With PBE+D3, we obtain for 8H-SZn (space group No. 186) (remark: doubtful: it includes the strain energy of another functional's geometry) a formation energy from the elements of -0.9 eV atom⁻¹. Measurements on SZn (sphalerite, F-43m) find a formation enthalpy of -1.0674 eV/atom (298.15 K).

Calculations on PrNiAs (space group P63/mmc) with GGA-PBE yield a mean atomic volume of 20 A^3/atom.

Calculations on an isolated sheet of Bi2Br2ClI3 with PBE+D3 (remark: doubtful) yield an IP of 6.7 eV.

With GGA-PBE, we obtain for MgZnTi2O6 (magnesium zinc titanium oxide) (space group No. 146) (+0.5% biaxial strain in the (0001) plane) a ΔE vs. the undeformed cell of 0.522 meV per atom and a ⟨σ∥⟩ (tension positive) of 1.920 GPa.